Computed values

Crystal & Space group & lab value & Functional & Result \\
\hline
Mg$_{2}$TeS$_{4}$ & No. 43 & - & DFT-r2SCAN & distance to the next valence band 0.68 eV \\
IrPd$_{4}$In$_{5}$ & No. 123 & - & DFT-r2SCAN & states at Fermi level with spin-orbit coupling 0.31 per eV per atom \\
Rb$_{2}$PbPuBr$_{8}$ & No. 10 & - & r2SCAN+U & electrons per atom (filled shells, Pu 5f) 4.9; band centre from the valence band top (filled shells, Pu 5f) -2.43 eV; electrons per atom (filled shells, Br 4p) 5.4; band centre from the valence band top (filled shells, Br 4p) -1.58 eV \\
KNiIrBr$_{6}$ & No. 149 & - & r2SCAN+U+rVV10 & energy of formation -0.79 eV per atom \\
Eu$_{3}$OsO$_{7}$ & No. 63 & - & DFT-HSE06 & calculated band gap 1.62 eV \\
MgInAlF$_{6}$ & No. 149 & - & DFT-r2SCAN & energy above hull 49 meV/atom; cohesive energy 4.81 eV/atom; density 3.42 g/cm³ \\
SrCu2O4 & I41/a & - & DFT-r2SCAN & distance to the next valence band 0.00 eV \\
Zr$_{2}$AlSi & No. 11 & - & DFT-r2SCAN & interband ε2 (3 eV) 14; interband ε2 (5 eV) 9.8 \\
ErCo2Ge2 & I4/mmm & - & DFT-r2SCAN & field gradient Vzz (Co) 2.06 ×10²¹ V/m²; field gradient's asymmetry (Co) 0.97; quadrupole coupling size (Co) 21.0 MHz; highest NQR line (Co) 4.03 MHz; field gradient Vzz (Ge) 7.44 ×10²¹ V/m²; field gradient's asymmetry (Ge) 0.06 \\
K$_{4}$GaCl$_{5}$ & No. 87 & - & r2SCAN+rVV10 shifted to the HSE06 gap & refractive index at 589 nm (across c) 1.71; refractive index at 589 nm (along c) 1.75 \\
Ta$_{7}$Nb$_{2}$Pd & No. 2 & - & DFT-r2SCAN & states at the Fermi level per eV per atom of its element (Ta 5d) 0.88; states at the Fermi level per eV per atom of its element (Nb 4d) 0.82; states at the Fermi level per eV per atom of its element (Pd 4d) 0.30 \\
BaB$_{2}$Te$_{2}$S$_{6}$ & No. 2 & - & r2SCAN+rVV10 & nearest neighbours (B–S) 1.76 Å; nearest neighbours (Te–S) 2.43 Å; nearest neighbours (Ba–S) 3.17 Å \\
AgNiSnS$_{4}$ & No. 74 & - & DFT-r2SCAN & energy of formation -0.38 eV per atom \\
Np$_{2}$N & No. 164 & - & DFT-r2SCAN & states at the Fermi level per eV per atom of its element (Np 6d) 0.15; states at the Fermi level per eV per atom of its element (Np 5f) 1.40; states at the Fermi level per eV per atom of its element (N 2p) 0.041 \\
CoCd$_{4}$Po$_{5}$ & No. 82 & - & r2SCAN+rVV10 shifted to the HSE06 gap & refractive index at long wavelengths 3.34; electronic permittivity 11.1; refractive index at 589 nm 3.15; birefringence at long wavelengths 0.008; birefringence at 589 nm 0.019; onset of direct absorption at 1 per μm 0.76 eV \\
IrSbAs & No. 14 & density 11.04 g/cm³ (arsenopyrite, 298 K) & DFT-r2SCAN & energy above hull 108 meV/atom; cohesive energy 4.60 eV/atom; density 10.76 g/cm³; formation energy with spin-orbit coupling -0.406 eV/atom \\
Zr$_{2}$CuAs$_{3}$ & No. 115 & - & DFT-r2SCAN & resistivity times mean free path along worst axis 53.1 ×10⁻¹⁶ Ω m² \\
K$_{4}$CuSi$_{2}$O$_{7}$ & No. 2 & - & r2SCAN+U & mean spins with what they induce (Cu) 1 μB \\
C$_{7}$H$_{4}$N$_{3}$OTl & No. 14 & - & r2SCAN+rVV10 & electrons per atom (filled shells, Tl 6s) 1.8; band centre from the valence band top (filled shells, Tl 6s) -3.28 eV; electrons per atom (filled shells, Tl 6p) 0.6; band centre from the valence band top (filled shells, Tl 6p) -3.53 eV; electrons per atom (filled shells, C 2p) 2.6; band centre from the valence band top (filled shells, C 2p) -5.30 eV \\
VW & No. 129 & - & DFT-r2SCAN & permittivity at 633 nm (ε1) -0.27; permittivity at 633 nm (ε2) 25 \\
PbZnNiO$_{4}$ & No. 74 & - & r2SCAN+U & mean Bader charge (Pb) 2.09 e; mean Bader charge (Zn) 1.33 e; mean Bader charge (Ni) 1.32 e; mean Bader charge (O) -1.18 e \\
NaFe(TeO$_{3}$)$_{2}$ & No. 61 & - & r2SCAN+U & electrons per atom (filled shells, O 2p) 5.1; band centre from the valence band top (filled shells, O 2p) -2.70 eV \\
CePdF$_{6}$ & No. 163 & - & DFT-r2SCAN & nearest neighbours (Pd–F) 2.15 Å; nearest neighbours (Ce–F) 2.18 Å \\
TiNbFe$_{2}$ & No. 123 & - & DFT-r2SCAN & unscreened plasma energy of free electrons 5.09 eV; lowest plasmon 15.76 eV; sunlight absorbed by an opaque piece 42 %; daylight through a 10 nm film 21 %; width of hyperbolic range 0.00 eV; mean interband ε2 from 800 to 2500 nm 31 \\